DFT results

crystal, case, method, remark, result
an isolated pair of neutral Zr and Lu atoms, "lowest electronic state found, relative to the separate atoms", scalar-relativistic LDA, not checked against measurements, interatomic potential energy U(r) at r = 1.4 Å 31.87 eV; interatomic potential energy U(r) at r = 1.5 Å 19.22 eV; interatomic potential energy U(r) at r = 1.6 Å 11.03 eV; interatomic potential energy U(r) at r = 1.8 Å 2.266 eV; interatomic potential energy U(r) at r = 2 Å -1.104 eV; interatomic potential energy U(r) at r = 2.2 Å -2.398 eV
isolated neutral O–Na atom pair, "lowest electronic state found, relative to the separate atoms", scalar-relativistic MP2, not checked against measurements, interatomic potential energy U(r) at r = 0.7 Å 76.08 eV; interatomic potential energy U(r) at r = 0.8 Å 46.99 eV; interatomic potential energy U(r) at r = 0.9 Å 30.86 eV; interatomic potential energy U(r) at r = 1 Å 21.29 eV; interatomic potential energy U(r) at r = 1.2 Å 8.481 eV; interatomic potential energy U(r) at r = 1.3 Å 4.189 eV
an isolated pair of neutral Tl atoms, "lowest electronic state found, relative to the separate atoms", scalar-relativistic Hartree-Fock, not checked against measurements, interatomic potential energy U(r) at r = 0.45 Å 8462.2 eV; interatomic potential energy U(r) at r = 0.5 Å 5918.5 eV; interatomic potential energy U(r) at r = 0.6 Å 3156.8 eV; interatomic potential energy U(r) at r = 0.7 Å 1810.5 eV; interatomic potential energy U(r) at r = 0.8 Å 1079.2 eV; interatomic potential energy U(r) at r = 0.9 Å 665.4 eV
isolated neutral Li–Br atom pair, "lowest electronic state found, relative to the separate atoms", scalar-relativistic Hartree-Fock, not checked against measurements, interatomic potential energy U(r) at r = 0.1 Å 7371.9 eV; interatomic potential energy U(r) at r = 0.125 Å 5121.7 eV; interatomic potential energy U(r) at r = 0.15 Å 3711.0 eV; interatomic potential energy U(r) at r = 0.2 Å 2119.5 eV; interatomic potential energy U(r) at r = 0.25 Å 1326.0 eV; interatomic potential energy U(r) at r = 0.3 Å 895.3 eV